{"compound": "α-cristobalite SiO2(101) with 4.9 Q³ silanols/nm²", "system": "C atom (in C12H31AlN3; bonded to 3 H and C; 1.6 Å above the adsorbate-free surface's top heavy atom; one of 3 alike) of reacted Al(NEt2)3 (turned into C12H31AlN3 (with H from the slab, on O)), adsorbed at a surface density of 0.61 × 10¹⁴ per cm²", "method": "r2SCAN ΔSCF on r2SCAN+rVV10 geometries", "remark": "not checked against measurements; other products may be lower", "core-level C 1s binding-energy shift (relative to C bonded to 3 H and C in gaseous Al(NEt2)3) [eV]": -0.06, "initial-state part of the C 1s shift (relative to C bonded to 3 H and C in gaseous Al(NEt2)3) [eV]": 0.56, "final-state (screening) part of the C 1s shift (relative to C bonded to 3 H and C in gaseous Al(NEt2)3) [eV]": -0.62}